Calculated properties

Task: estimate the r²SCAN result for Au substituting for Cu (next to 7 La and 2 Ru) in La4RuCu3 in Pmm2 (1 in 12).
Answer: density of states within about 0.4 eV of the Fermi level 0.790 states/eV per atom

Task: estimate the HSE06 result for Ba2CuGe3 in Fmmm.
Answer: density of states within about 0.4 eV of the Fermi level 0.214 states/eV per atom

Q: What does HSE06 give for neutral B at an interstitial site (B_i) in Ca3Ir4Ge4 in I-43m (periodic cell with 33 atoms)?
A: The density of states within about 0.4 eV of the Fermi level is 0.268 states/eV per atom.

Task: estimate the HISS result for La2ZnO2 in I4/mmm.
Answer: density of states within about 0.4 eV of the Fermi level 0.345 states/eV per atom